compound; space group; system; theory; remark; result; expt.
hexagonal WSi2; P6222; (0001) surface, 11.0 Å film; PBEsol; -; E_vac − EF 4.40 eV; WSi2 (I4/mmm): work function 4.62 eV
YIn2AlO6; R3; neutral In-on-Y antisite, 40-atom cell, from the pure elements; RPBE; doubtful: it includes the strain energy of another functional's geometry; E_form 4.91 eV; -
orthorhombic Sc₃Hf₃FeTe₂; Amm2; -; PBE; -; volume 21.3 Å³/atom; -
orthorhombic ZrTi₂N₃; Immm; -; LDA; -; density of states N(E) averaged over approximately EF ± 0.4 eV 0.421 states/eV per atom; -